First-principles data

| crystal | case | method | remark | log10 of the net rate per site in s⁻¹, ignoring competing reactions (150 °C) | log10 of the net rate per site in s⁻¹, ignoring competing reactions (250 °C) | log10 of the net rate per site in s⁻¹, ignoring competing reactions (350 °C) | log10 of the net rate per site in s⁻¹, ignoring competing reactions (450 °C) |
|---|---|---|---|---|---|---|---|
| amorphous Ta2O5 (4.7 OH/nm²) after O-H* + RuCpEt(CO)2 → O-Ru(C5H5)(CO)2* + C2H6 | reaction Ru(C5H5)(CO)2* + H2 → RuH(C5H5)(CO)2* + H* (with that H on an atom that held the fragment, and then RuC7H6O2 leaves to the gas), 1.27 nm² periodic slab, gas held at 10 Pa | transition-state theory on ωB97M-V//r²SCAN+rVV10 | not checked against measurements; an upper limit; one patch of a glass that a learned potential made; the slab has a lower form | -11.2 | -8.4 | -6.5 | -5.1 |
| a-HfO2 with an OH site density of 6.7 sites/nm² | reaction O-H* + SiH3(nBu) → O-SiH2(nBu)* + H2 (SiH3(nBu) = butylsilane), 1.19 nm² periodic slab, gas held at 10 Pa | transition-state theory on ωB97M-V//r²SCAN+rVV10 | r2SCAN+rVV10 missed its lab check on sticking probabilities; a lower path may exist; one patch of a glass that a learned potential made | -8.5 | -7.3 | -6.5 | -5.8 |